{"formula": "orthorhombic barium titanium tin oxide (Ba3Ti2SnO9)", "sg": "No. 38", "xc": "SevenNet-l3i5 (machine-learned potential)", "volume [Å³ per atom]": 14}
{"formula": "As2Te3", "case": "2D sheet, uniaxial Δa/a0 = +1.5% at fixed transverse dimensions, with a the shortest lattice vector", "xc": "DFT-PBE", "theoretical band gap [eV]": 0.6}
{"formula": "Ta2O5", "sg": "Pbam", "xc": "MACE-MPA-0 (machine-learned potential)", "remark": "doubtful", "energy relative to the Pmmn structure [meV/atom]": 75.55}
{"formula": "cubic lithium nickel fluoride (Li4NiF7)", "sg": "No. 216", "xc": "DFT-PBE", "remark": "doubtful", "density [g/cm³]": 2.553, "mean distance to the nearest neighbour [Å]": 1.843, "lattice constant a [Å]": 8.296, "mean distance from the Ni site to its 6 nearest neighbours [Å]": 1.924}
{"formula": "GaSbSeTe2", "sg": "Imm2", "case": "+1.5% uniaxial strain along [001]", "xc": "PET-OMat-S (machine-learned potential)", "volume [Å³ per atom]": 28}
{"formula": "Ba2ZrTiO6", "sg": "P4/mmm", "case": "+2.4% uniaxial strain along [100]", "xc": "rigid-ion Morse (force field)", "volume [Å³ per atom]": 14}
{"formula": "Pt2Si3", "sg": "P63/mmc", "case": "+2.4% biaxial strain in the (0001) plane, other dimensions held", "xc": "DFT-PBEsol", "density of states within about 0.2 eV of the Fermi level [states/eV per atom]": 0.330}
{"formula": "monoclinic CGe4Si7", "sg": "No. 8", "xc": "DFT-PBEsol", "bulk modulus [GPa]": 92}